DFT results

## Si4O5N2 in non-crystalline form, one CO molecule
PBE0-D3(BJ) on r2SCAN+rVV10 geometries results
remark: not checked against measurements; a learned potential made the glass; for the intact gas, which may also react with the glass; in some cells a lower site may be missing
5-cell median of the bottleneck energy on the easiest diffusion path through the glass, relative to the most stable site: 1.94 eV

## ZrO2(-111) (monoclinic, clean surface), surface Zr atom (bonded to 6 O, and to N of the adsorbate; 1.3 Å below the adsorbate-free surface's top heavy atom) beside intact adsorbed pyridine, coverage 0.75 per nm²
HSE06 ΔSCF on r2SCAN+rVV10 geometries results
remark: its lab check passed, but had no case like this; less sure for a transition metal in a compound
zirconium 3d5/2 core-electron binding energy shift (ΔCEBE) from the same level in the substrate: 0.00 eV

## SrPt2 (Fd-3m, No. 227), r2SCAN structure
PBEsol + Boltzmann transport with a constant relaxation time results
remark: the same calculation in r2SCAN missed its lab check on Hall coefficients for a constant mean free path; the mean Hall coefficient's sign depends on the scattering that is assumed
ordinary Hall coefficient for ωcτ ≪ 1 at 295 K (RH < 0 for electrons): 1.58 ×10⁻¹⁰ m³/C

## an O vacancy with added H near the interface of amorphous HfO2 on amorphous InGaZn4O7, 0.2 Å into the amorphous HfO2 from interface 1
HISS results
remark: one site in one model; the defect moves or rebonds away from this site; a lower structure may be missing; the passivant doesn't stay bonded at the defect; includes a wider rearrangement of the stack; not checked against measurements
dissociation energy for release of a free H atom, EF = E_VBM of a-InGaZn4O7: 5.66 eV
detachment energy of hydrogen as a free atom when the Fermi level lies at midgap of amorphous InGaZn4O7: 3.96 eV
hydrogen binding energy (positive when bound, relative to the free atom) for EF at the bottom of the conduction band of amorphous InGaZn4O7: 2.27 eV

## α-quartz silicon dioxide (P3221, No. 154), N substituting for O paired with a F interstitial, charge +1, spin 1/2, about C1 symmetry, nucleus: Si with 3 O at 1.58 to 1.59 Å and 1 N at 1.85 Å, 1.85 Å from the atom with the most spin
PBEsol on HSE06 geometries results
spin-up minus spin-down electron count in the atom's Voronoi cell: -0.003 electrons

## dimer-reconstructed Ge(100)-(2×1) surface with each dimer atom capped by one Cl, etch step (*Ge)2GeCl2 + Cl(g) → (*Ge)GeCl3 + *Ge• (Cl• breaking the Ge-Ge back bond; once the site has reacted with 1 Cl2), 1.28 nm² cell
rev-vdW-DF2//r2SCAN+rVV10 results
remark: r2SCAN+rVV10 missed its lab check on barriers; includes the strain of a crowded layer; semilocal DFT tends to lower or remove radicals' barriers; the path was followed in a higher electronic state; without the halogen atom's spin-orbit coupling
transition-state energy relative to the separated reactants: -0.39 eV

## interstitial H in the near-interface region of a pseudomorphic Al0.25Ga0.75N/GaN(0001) heterostructure, 2.5 Å into the Al0.25Ga0.75N from interface 1, the Ga face, (0001), of GaN against Al0.25Ga0.75N, bonded to 1 N at charge +1, bonded to 3 Ga at charge -1
HSE06 results
remark: one site in one model; one charge is only metastable; this method missed its lab check
thermodynamic charge-state transition energy (+1/0) from the valence band top of GaN: 3.57 eV
distance below the GaN CBM of the Fermi level at which charge states +1 and 0 have equal formation energy: -0.36 eV
thermodynamic charge-state transition energy (+1/0) from the valence band top of Al0.25Ga0.75N: 3.77 eV
distance below the Al0.25Ga0.75N CBM of the Fermi level at which charge states +1 and 0 have equal formation energy: -0.05 eV

## F-43m 3C-SiC with P impurities filling 6.25% of the C sites (N_P = 3.0×10²¹ cm⁻³), periodic array of neutral dopants, at the undoped r2SCAN lattice, no spin-orbit coupling
TASK on r2SCAN geometries results
remark: not checked against measurements
EF relative to the CB edge (undoped host, equal number of excess electrons, jellium countercharge): 1.040 eV

## amorphous InGaZnO4 surface with OH at an areal density of 6.9 nm⁻², O atom (bonded to Mo; accepting an H bond from O) of intact adsorbed MoO2Cl2, coverage 0.86 per nm²
r2SCAN on r2SCAN+rVV10 geometries results
remark: one small patch, and a learned potential made the glass; the surface is metastable, as it has a lower form; partly dissociated, with a bond stretched by over 18%; at best metastable, as a reacted form is lower; a bond of the surface opens
Bader effective charge of oxygen in the ground state: -0.87 e
q_Bader(O) with the core hole (hole charge included): -0.59 e
adsorbate's uptake of Bader electrons in response to core ionisation (overstates the charge transfer): 0.39

## a-Al2O3 slab with 7.2 surface OH per nm², reaction O-H* + MoOCl4 → O-MoOCl3* + HCl, 1.11 nm² cell
HSE06-D3(BJ)//r2SCAN+rVV10 results
remark: r2SCAN+rVV10 missed its lab check on barriers; one patch of a glass that a learned potential made; other bonds change too; the slab has a lower form
transition-state energy relative to the separated reactants: -1.38 eV

## amorphous HfO2 (6.7 F nm⁻²), reaction HfH2* + 2 F* → Hf vacancy + HfH2F2(g) at a top Hf atom (originally bonded to 5 F and 1 O), 1.19 nm² cell
rev-vdW-DF2//r2SCAN+rVV10 results
remark: not checked against measurements; one patch of a glass that a learned potential made; the surface is metastable, as it has a lower form
energy to desorb the etch product: 3.81 eV

## the gas-phase dissociation MoO2Cl2(OH2)⁻ (in loosely held pieces) → MoO2Cl(OH2)⁻ (as loosely held pieces) + Cl
ωB97M-V//ωB97X-D3(BJ) results
remark: not checked against measurements; a ground state's spin is unsure
ΔE_diss(0 K): 4.25 eV

## cyclo[C(CH)CCCHCH] on Si-terminated IrSi(011) (axes b < a < c)
rev-vdW-DF2 results
remark: this method missed its lab check
formation energy (reference species: CH4(g), H2(g)): 7.31 eV

## B19 WIr (Pmma), axes b < a < c
RPBE + Boltzmann transport with electron-phonon scattering results
remark: the same calculation in r2SCAN missed its lab check on Hall coefficients for a constant mean free path
weak-field ordinary Hall coefficient at 295 K with the magnetic field along the a axis: 3.00 ×10⁻¹⁰ m³/C
ordinary RH (B ∥ b, B → 0, 295 K): 3.75 ×10⁻¹⁰ m³/C
low-field ordinary Hall coeff. (295 K, B ∥ c, n-type negative): 2.22 ×10⁻¹⁰ m³/C
ordinary Hall effect (OHE) coefficient averaged over orientations at 295 K (weak field, negative for electrons): 2.99 ×10⁻¹⁰ m³/C
lattice-scattering-limited Hall mobility at 295 K based on averages over directions: 25 cm²/(V s)

## Ru (P63/mmc), in compression along [2-1-10], other stresses relaxed
r²SCAN results
Ru–Ru bond length (most elongated bond, 0% compressive strain): 2.641 angstrom
Ru–Ru bond length (most elongated bond, 0.8% compressive strain): 2.640 angstrom
Ru–Ru bond length (most elongated bond, 2% compressive strain): 2.639 angstrom
Ru–Ru bond length (most elongated bond, 4% compressive strain): 2.636 angstrom
Ru–Ru bond length (most elongated bond, 6% compressive strain): 2.636 angstrom
Ru–Ru bond length (most elongated bond, 8% compressive strain): 2.639 angstrom

## α-AlF3(11-20), reaction Al(CO)* + 3 F* → Al vacancy + AlF3(CO)(g) at a top Al atom (originally bonded to 5 F), 1.39 nm² cell
rev-vdW-DF2//r2SCAN+rVV10 results
remark: not checked against measurements
energy to desorb the etch product: 3.63 eV

## I_Al defect 2.5 Å beneath the Al/Sc-terminated (111) surface of Al3Sc
rev-vdW-DF2 results
remark: this method missed its lab check on pure metals; metastable, as the impurity lies over 1 eV lower away from the site
reaction energy for substituting I for Al, consuming HI(g) and yielding ½ H2(g) and Al(s): 1.43 eV
E_seg (vs. equivalent site 4.9 Å deep, negative when this site is preferred): -0.44 eV

## amorphous In-Ga-Zn oxide (In:Ga:Zn = 1:3:6), O atom (of a hydroxyl; neighbours Zn at 1.94 Å (which has 3 O), Zn at 2.01 Å (4 O), Zn at 2.15 Å (4 O); H at 0.994 Å; 0.99 Å from the defect) at interstitial H (charge +1; as a hydroxyl; nearest metals Zn at 2.4 Å, Zn at 2.5 Å, Zn at 2.5 Å, Zn at 2.6 Å and Ga at 2.8 Å)
r²SCAN results
remark: not checked against measurements; a learned potential made the glass; without the cell's charged background, about 0.2 eV higher per unit of positive charge; with the core hole its sign may differ
O 1s binding energy shift without final-state effects, relative to the O average in the defect-free film: 1.49 eV
O 1s binding energy shift in the initial-state approximation, relative to the same atom without the defect: 1.78 eV

## MgCu2-type Al2Lu, r2SCAN structure
PBEsol + Boltzmann transport with a constant mean free path results
remark: the same calculation in r2SCAN missed its lab check
1/(e·abs(mean RH)) at 295 K: 2.41 ×10²² cm⁻³
carrier Hall mobility normalised to a mean free path of 1 nm at 295 K: 1.86 cm²/(V s)

## a-In–Ga–Zn–O with cation ratio In:Ga:Zn = 1:1:4, O atom (bonded to 2 Ga and 1 Zn; 2.97 Å from the defect) at an O vacancy holding one H (charge -1; as H on metal; the missing O was bonded to 2 Ga and 1 Zn; nearest metals Ga at 1.8 Å, Zn at 1.9 Å, Ga at 2.7 Å, Ga at 3.1 Å and Ga at 3.4 Å)
LAK on r2SCAN geometries results
remark: such values missed their lab check; a learned potential made the glass; it may ionize in a larger cell; metals trap two of the electrons, and in HSE06 such forms are almost never as stable as charge +1
¹⁷O quadrupolar coupling constant C_Q: 4.63 MHz

## a-In–Ga–Zn–O with cation ratio In:Ga:Zn = 3:2:1, O atom (bonded to 3 In; 2.67 Å from the defect) at interstitial H (charge -1; as a hydroxyl; nearest metals Zn at 2.6 Å, Ga at 2.6 Å, In at 2.8 Å, Ga at 2.9 Å and Zn at 3.3 Å)
r²SCAN results
remark: such values missed their lab check; a learned potential made the glass; metals trap two of the electrons, and in HSE06 such forms are almost never as stable as charge +1; includes a lasting rearrangement of the glass
¹⁷O quadrupolar coupling constant C_Q: 5.55 MHz
asymmetry parameter η of the electric field gradient tensor: 0.39

## otherwise bare NiSi(010) slab (Pnma, with b the smallest lattice parameter) carrying 7.1 H adatoms per nm², reaction 1/2 H2(g) → H(surface), 1.13 nm² cell
rev-vdW-DF2//r2SCAN+rVV10 results
remark: not checked against measurements; a rebuilt layer, which a real surface needn't reach; the starting surface has a lower form
mean energy change of the reaction on going from zero to this coverage: -0.41 eV
average reaction energy from 3.5 per nm² to this coverage: -0.32 eV

## tetragonal strontium titanium oxide, F substituting for O, charge +1, on the O site with 2 Ti at 1.96 Å and 4 Sr at 2.67 to 2.85 Å, atom: O with 2 Ti at 1.81 to 2.02 Å and 4 Sr at 2.68 to 2.91 Å, 3.9 Å from the defect
r²SCAN results
ground-state partial charge on oxygen from Bader analysis: -1.26 e
Bader charge difference Δq of O (defective minus pristine crystal): 0.05 e

## clean GaN(10-10) surface, surface N atom (bonded to H and 3 Ga; level with the adsorbate-free surface's top heavy atom) beside reacted HBr (split into Br (on Ga) and H (on N)), coverage 1.01 per nm²
PBEsol ΔSCF on r2SCAN+rVV10 geometries results
remark: its lab check passed, but had no case like this; other products may be lower
N 1s core ionization energy (relative to the vacuum level of the surface with no adsorbate, calibrated using one experimental peak): 402.84 eV
nitrogen 1s core-electron binding energy shift (ΔCEBE) from the same level in the substrate: 0.76 eV